DFT results

With HSE06 hybrid DFT, we obtain for HfZr4 (Immm) a min. optical phonon freq. at Γ (imag. as negative) of 59.56 1/cm. With HSE06 hybrid DFT, we obtain for cubic Ag3Cu (Pm-3m, #221) a min. optical phonon freq. at Γ (imag. as negative) of 106.7 1/cm. With PET-OMat-S (machine-learned potential), we obtain for tetragonal ScRhPtIn (I-4m2, #119) a min. optical phonon freq. at Γ (imag. as negative) of 112.5 1/cm. With r2SCAN meta-GGA, we obtain for tetragonal MgScNO (P4/mmm, #123) (7.5 GPa) a min. optical phonon freq. at Γ (imag. as negative) of 268.4 1/cm, an orientation-averaged phonon thermal conductivity at 300 K of 36.13 W/m-K, a phonon thermal conductivity perpendicular to the c-axis at 300 K of 36.65 W/m-K, a lattice thermal conductivity κL along c at 300 K of 35.09 W/m-K and a mean κ_lat of the monoisotopic crystal at T = 300 K of 37.44 W/m-K. Calculations on Sr2HfS4 (I4/mmm) with DFT (PBEsol) yield a min. optical phonon freq. at Γ (imag. as negative) of -68.25 1/cm. Calculations on monoclinic K2ZnZrS4 (P2/m, #10) with DFT (PBEsol) yield a min. optical phonon freq. at Γ (imag. as negative) of -38.49 1/cm. With DFT (PBEsol), we obtain for cubic V2MoFe (Fm-3m, #225) a min. optical phonon freq. at Γ (imag. as negative) of 228.8 1/cm. Calculations on B2 CoGa ((111) in-plane biaxial strain of +3%, no out-of-plane cell relaxation) with HSE06 hybrid DFT yield a min. optical phonon freq. at Γ (imag. as negative) of 195.6 1/cm. With CHGNet 0.3.0 (machine-learned potential), we obtain for orthorhombic V2Ni2PtPd (Pmm2, #25) ((100) in-plane biaxial strain of -1.5%, no out-of-plane cell relaxation) a min. optical phonon freq. at Γ (imag. as negative) of 39.19 1/cm. With DFT (PBEsol), we obtain for rhombohedral Nb3W3AlSn (R3, #146) a min. optical phonon freq. at Γ (imag. as negative) of 94.43 1/cm, a phonon-limited basal-plane resistivity at 300 K of 99.89 μΩ-cm, a phonon-limited electrical resistivity ρc at 300 K of 97.44 μΩ-cm, an electron-phonon coupling strength λ of 0.457 and a conduction-electron mean free path at 300 K of 3.579 nm. Calculations on tetragonal Ba2SrNSb (P4/mmm, #123) with r2SCAN meta-GGA yield a min. optical phonon freq. at Γ (imag. as negative) of -38.90 1/cm. Calculations on MgZn4S3Te2 (I-4m2) with r2SCAN meta-GGA yield a min. optical phonon freq. at Γ (imag. as negative) of 39.76 1/cm, an orientation-averaged phonon thermal conductivity at 300 K of 7.119 W/m-K, a phonon thermal conductivity perpendicular to the c-axis at 300 K of 8.729 W/m-K and a mean κ_lat of the monoisotopic crystal at T = 300 K of 7.309 W/m-K.